| compound | space group | theory | DOS at the Fermi level [per eV per atom] |
|---|---|---|---|
| Y5MgPd6 | Immm | r2SCAN | 0.53 |
| Mg5RhAu6 | Immm | r2SCAN | 0.33 |
| Ti12PtAl3 | P4/mmm | r2SCAN | 1.04 |
| La3Ni2Al7 | R-3m | r2SCAN | 0.49 |
| Cu5Ge2 | Cmcm | r2SCAN | 0.34 |
| Sr2Au3Zn4Ga | P-4m2 | r2SCAN | 0.45 |
| Y2PTe | R3m | r2SCAN+rVV10 | 0.49 |
| Bi2MnIrO8 | Cmmm | r2SCAN+U | 0.23 |